DFT results

hexagonal zirconium dialuminide (space group P6$_{2}$22) by DFT-PBEsol → enthalpy of formation -0.15 eV/atom [measured: ZrAl2 (P63/mmc): formation enthalpy -40.8 kcal/mol (298 K)]
cubic Mn$_{7}$Pb (space group Fm-3m) by TM (remark: doubtful: it includes the strain energy of another functional's geometry) → enthalpy of formation 0.58 eV/atom